Simulation summary

* InAl2Se3 (space group C2/m): HSE06+D3 D_calc 4.138 g/cm3, mean nearest-neighbour distance 2.462 angstrom, unit cell dimension a 17.33 angstrom, lattice parameter b 3.823 angstrom, c 10.28 angstrom, conventional unit-cell parameter β 106.9 °
* AlB2N2P (space group P3m1), carbon incorporated on the phosphorus sublattice (C_P) (3-fold site), C doping level: 25%: LDA D(E) averaged from about 0.4 eV below to about 0.4 eV above E_F 0.082 states/eV per atom
* PdAu4In2 (space group Cmmm), silver incorporated on the indium sublattice (Ag_In), on 1 of 8 sublattice sites: r2SCAN substitution energy 0.6 eV
* Zn2MnPN4 (space group Fmm2), indium incorporated on the zinc sublattice (In_Zn), on 1 of 8 sublattice sites: r2SCAN unit cell dimension a 6.390 angstrom, lattice parameter b 6.391 angstrom, c 8.596 angstrom, average distance from the impurity site to the 4 nearest atoms 2.112 angstrom, volume change per atom 2.756 %
* Mn3Fe2Ge3 (space group Fmmm): PBEsol D_calc 8.992 g/cm3, mean nearest-neighbour distance 2.455 angstrom, unit cell dimension a 5.650 angstrom, lattice parameter b 8.033 angstrom, c 8.046 angstrom, average distance from Mn to its 8 nearest neighbors 2.457 angstrom
* Ta3Nb4N7 (space group P3m1), Bi substituting for Ta (site 3 of 3), 16.7% Bi: r2SCAN (remark: doubtful) total spin magnetic moment of the cell 0.141 Bohr magnetons, largest single-site spin moment (m_max) 0.025 Bohr magnetons
* Nb2Co3Cu(010) (space group Ama2), t_film = 12.3 Å: PBEsol workfunction 4.3 eV
* Cu2SiS3, (010) slab, ca. 11 Å thick, in the ordered crystal's own setting: HSE06 electron affinity χ 4.1 eV
* LiO(001) (space group Pnma), t_film = 15.4 Å: HISS electron affinity χ 0.9 eV
* NbO (space group Pm-3m), silicon incorporated on the niobium sublattice (Si_Nb), on 1 of 12 sublattice sites: HSE06 (remark: doubtful) substitution energy 2.8 eV
* HgTeCl (space group P-1), sheet, 3 layers: r²SCAN+D3(BJ) mean nearest-neighbour distance 2.622 angstrom, thickness excluding van der Waals radii 14.78 angstrom, average spacing between adjacent layers 5.761 angstrom
* SrLaAgIn (space group F-43m), (110) surface, 8.2 Å film: HSEsol+SOC (remark: doubtful: it includes the strain energy of another functional's geometry) surface formation energy 0.7 J/m^2
* ZrSe (space group P4/nmm): SCAN D(E) averaged from about 0.4 eV below to about 0.4 eV above E_F 0.562 states/eV per atom
* TlZnCl3 (space group C2/m), (001) surface, 19.4 Å film: HSE06 surface formation energy 0.0 J/m^2
* MgHg2Te3 (space group Imm2): MACE-MPA-0 (machine-learned potential) mean atomic volume 36 Å³/atom
* Ti5Pt3 (space group Cmmm), neutral Pt vacancy (next to 4 Pt and 8 Ti), 32-atom cell, Pt-rich: PBEsol defect formation enthalpy ΔH_f 3.4 eV